Compound & System & Theory & Result \\
\hline
second transition state in the aqueous cleavage of the P-F bond of [PH(O)2-F]⁻ by acid hydrolysis with H3O⁺ & 3 further explicit waters, etchant at 1 mol/L, associative path; at this point: H transfer & B3LYP-D4/C-PCM & P(central)–F(leaving) bond length 1.791 Å; imaginary frequency magnitude 138 cm-1 \\
gaseous PF3 & - & PBE0-D3(BJ) & R(P-F) 1.57 Å \\